First-principles data

Task: estimate the r²SCAN+SOC result for a (010) slab of LiAuAsCl (Pmmn, orthorhombic) (11.9 Å slab).
Answer: work function 4.90 eV

Task: estimate the PBEsol result for the (100) surface of TiCuAl2 (Pmn21) (6.2 Å film).
Answer: work function 4.46 eV

Task: estimate the PBEsol result for a (10-10) slab of titanium tantalum nitride TiTaN2 (P-3m1, trigonal) (7.6 Å slab).
Answer: work function 4.14 eV

Q: What does optB88-vdW give for a slab cut parallel to the (001) plane of Hf-Ni compound HfNi (~8 Å thick)?
A: The work function is 4.26 eV.

Q: What does vdW-DF-C09 give for a (100) slab of Ti2Mo2CN (I-4m2, tetragonal) (6.3 Å slab)?
A: The work function is 3.64 eV.

As measured, RuO2 (tetragonal, P42/mnm) has a work function of 5.2 eV.
Q: What does PBE give for a (001) slab of RuO2 (ruthenium dioxide) (P4_2/mnm, tetragonal) (9.4 Å slab)?
A: The work function is 4.46 eV.

Task: estimate the PBE+D3 result for a slab cut parallel to the (10-10) plane of magnesium zinc oxide Mg2ZnO3 (~10 Å slab cut parallel to {211} of the cubic parent structure, with Cu occupying the outermost Mg sites).
Answer: work function 5.92 eV

Q: What does PBE give for a (11-20) slab of ordered W0.25Mo0.75N (P-6m2, hexagonal) (7.1 Å slab)?
A: The work function is 4.40 eV.